First-principles data

C₆H₂Cl₄ in No. 14 by MS-B86bl (remark: doubtful: it includes the strain energy of another functional's geometry) => E_f -0.04 eV atom⁻¹
Ga₃LaMg₄ in No. 123 by PET-OMat-S (machine-learned potential) => elastic stiffness constant C44 35.79 GPa, Poisson's ratio (Hill) 0.230, speed of sound (longitudinal, polycrystalline) 4.801 km/s, vt (polycrystal) 2.844 km/s, Debye temperature from elastic constants 330.4 K
SnGeSeTe in No. 166, R-3m order with 38% unlike pairs by r2SCAN meta-GGA => atomic volume 26.9 A^3/atom
AgSbAs in No. 198, at 1 GPa by HSE06 hybrid DFT => theoretical band gap Eg 0.00 eV
CrB-type NbB, +3% biaxial strain in the (010) plane, other dimensions held by r2SCAN meta-GGA => mean nearest-neighbour distance 2.198 angstrom, shortest Nb–X distance (X in the first shell) 2.462 angstrom, longest center-to-vertex distance in the Nb coordination polyhedron 2.588 angstrom
ZnPb₂Te₃ in No. 71 by AM05 => mean density of states in a window of roughly ±0.2 eV centred on EF 0.118 states/eV per atom
AlGa₂B₂N₅ in No. 44, +5.4% shear strain between [010] and [001] by TM (remark: doubtful) => directionally averaged hole effective mass (harmonic mean) 0.820 m_0
MAX-phase GaNb₂C by GGA-PBEsol => E_f -0.62 eV atom⁻¹
Ir₅Ge in No. 12 by GGA-PBEsol => mean density of states in a window of roughly ±0.2 eV centred on EF 0.847 states/eV per atom
C2Cl4N3P in Cmcm, at 6 GPa by DD-PBE0 => theoretical band gap Eg 5.47 eV
MgZn₇Se₇Te in No. 156 by PET-OMAD-S (machine-learned potential) => VRH shear modulus G 23.50 GPa, E_VRH 61.97 GPa, elastic stiffness constant C11 89.45 GPa, elastic stiffness constant C12 43.33 GPa, elastic stiffness constant C13 34.42 GPa, elastic stiffness constant C33 110.0 GPa
Bi₃Ga₃Au₄ in No. 156, on the lattice of Au4Ga3Sb3 by r2SCAN meta-GGA => theoretical band gap Eg 0.00 eV
GaNiF₆ in No. 148, spins ferromagnetic by OFR2 => net magnetization 0.12 Bohr magnetons per atom
SnCd₃Cu₂ in No. 65 by r2SCAN meta-GGA => D_calc 8.639 g/cm^3, mean nearest-neighbour distance 2.829 angstrom, a-axis lattice constant 4.199 angstrom, b-axis length 12.79 angstrom, lattice parameter c 4.174 angstrom, ⟨d⟩ from the Cd site to its 12 NNs 2.980 angstrom
MgZn5S3Te3 in P3m1 by PET-OMAD-S+D3(BJ) (machine-learned potential) => elastic stiffness constant C44 20.39 GPa, Poisson's ratio (Hill) 0.329, speed of sound (longitudinal, polycrystalline) 4.360 km/s, vt (polycrystal) 2.202 km/s, Debye temperature from elastic constants 257.4 K
CdGa4P4S in R3m, -0.75% biaxial strain in the (10-10) plane by r2SCAN meta-GGA => atomic volume 20.9 A^3/atom
PrRbO₂ in No. 166 by SevenNet-0 (machine-learned potential) => atomic volume 19.6 A^3/atom
In₃LiAs₂S₂ in No. 115 by BEEF-vdW (remark: doubtful: the result may have an error that comes from the set-up or the analysis) => lowest zone-centre optic mode frequency (negative when imaginary) -107.8 cm^-1
GaNi₂Ru in No. 123, on the lattice of FeNi2Ga by PBEsol+DMFT => largest long-lived d-shell local moment in the paramagnetic state 0.255 Bohr magnetons, max. instantaneous d moment 1.490 Bohr magnetons, quasiparticle mass enhancement 1.575
YTiNi in Pnma, on the lattice of ScTiNi by r2SCAN meta-GGA => bulk elastic modulus 146 GPa
GaCo₄Y₄ in No. 12 by DFT-LDA => atomic volume 17.6 A^3/atom
RhMg₃O₆ in No. 148 by r2SCAN meta-GGA (remark: doubtful: a missing or small moment may come from starting with too little spin, or none) => E_f -1.96 eV atom⁻¹
NbSc₂KO₆ in No. 12 by r2SCAN meta-GGA => E_f -3.21 eV atom⁻¹
C₄H₆N₄O₄ in No. 148, at 6 GPa by r2SCAN+D4 => theoretical minimum direct energy gap 2.988 eV